Computed values

RPBE predicts that Co_Ta in body-centered cubic tantalum metal (remark: the same calculation in PBEsol missed its lab check) has a diagonal component of the isotropic elastic dipole tensor, P_11 = P_22 = P_33 (positive for lattice expansion) of -9.3 eV.
DFT-HSE06 predicts that S_Si in zinc-blende SiGe in No. 216 (chemically ordered alloy, most stable configuration at every charge state) (remark: not checked against measurements) has an isotropic elastic dipole in charge state +1 with the Fermi level at the VBM (positive for lattice expansion) of 2.2 eV.
RPBE gives P_Al in CsCl-type nickel monoaluminide (remark: not checked against measurements) a diagonal component of the isotropic elastic dipole tensor, P_11 = P_22 = P_33 (positive for lattice expansion) of -1.8 eV.
DFT-PBEsol gives F_i in zinc-blende ZnS (in the lowest-energy configuration along its migration path) (remark: not checked against measurements) an isotropic elastic dipole in charge state -1 with the Fermi level at the VBM (positive for lattice expansion) of 3.3 eV.
DFT-HSE06 gives In_Ge in Ge (germanium) (most stable geometry for each charge state) an isotropic elastic dipole in charge state -1 with the Fermi level at the VBM (positive for lattice expansion) of 5.2 eV.
DFT-r2SCAN gives O_i in Rh (metallic rhodium) (in the lowest-energy configuration along its migration path) (remark: the same calculation in PBEsol missed its lab check) a diagonal component of the isotropic elastic dipole tensor, P_11 = P_22 = P_33 (positive for lattice expansion) of 20.9 eV.
DD-r²SCAN predicts that Ge on C's site in C in Fd-3m (in its lowest form at each charge) has a one third of the trace of the isotropic elastic dipole tensor, Tr(P)/3, in the 0 charge state (positive if the defect expands the lattice) of 31.9 eV.
DFT-PBEsol gives Ni_Ru in B2 ruthenium aluminide in No. 221 (remark: not checked against measurements) a diagonal component of the isotropic elastic dipole tensor, P_11 = P_22 = P_33 (positive for lattice expansion) of -3.5 eV.